1. Br$_{2}$LaS$_{2}$Sb (P2$_{1}$/c), antisite S on the Br sublattice, Wyckoff position 4e at (0.42, 0.12, 0.37): DD-RSH-CAM transition level above valence band (+1/-1) 1.52 eV, transition level below conduction band (+1/-1) 1.97 eV
2. C$_{11}$H$_{10}$O$_{3}$ (P2$_{1}$), O-site Cl, 2a position with (x, y, z) = (0.13, 0.5, 0.02): HSE transition level above valence band (+1/0) 0.44 eV, transition level below conduction band (+1/0) 2.20 eV, transition level above valence band (0/-1) 2.64 eV, transition level below conduction band (0/-1) 0.00 eV